Compound & Case & Theory & Remark & Result \\
\hline
Si(100) 2×1 with both atoms of every dimer bearing one H & etch step (*Si)2(*SiH)GeH + HCl(g) → (*Si)2GeHCl + *SiH2 (HCl breaking the Ge-Si dimer bond; Ge in place of the reacting Si atom), surface area of 1.18 nm² per cell & r2SCAN+rVV10 & - & product-state length of the new Ge-Cl bond 2.18 angstrom; product-state length of the new Si-H bond 1.48 angstrom \\
Si0.5Ge0.5(100)-(2×1), with one Cl on each dimer atom & etch step (*Ge)(*Si)(*SiCl)GeCl + HCl(g) → (*Ge)(*Si)GeCl2 + *SiHCl (HCl breaking the Ge-Si dimer bond), at the Ge that starts bonded to Cl at 2.16, Si at 2.41, Si at 2.47 and Ge at 2.44 Å, whose 2.47 Å bond breaks, 1.22 nm² cell & r2SCAN+rVV10 & one random arrangement of the alloy & final-state length of the newly formed Ge–Cl bond 2.17 angstrom; final-state length of the newly formed Si–H bond 1.49 angstrom \\
Ge(100) 2×1 with both atoms of every dimer bearing one Cl & etch step (*Ge)2(*GeCl)GeCl + Cl2(g) → (*Ge)(*GeCl)GeCl2 + *GeCl (Cl2 breaking the Ge-Ge back bond), surface area of 1.28 nm² per cell & r2SCAN+rVV10 & - & length of the new Ge-Cl bond in the product (shorter of two) 2.18 Å; length of the new Ge-Cl bond in the product (longer of two) 2.24 Å \\